DFT results

WC run on trigonal Zn₃STe₂ [P-3m1, No. 164] finished: calculated E_gap = 0.00 eV
LDA run on hexagonal PtNa₂ [P6₃/mmc, No. 194], +1.5% biaxial strain in the (10-10) plane finished: lowest zone-center optical phonon frequency (negative if imaginary) = -40.01 1/cm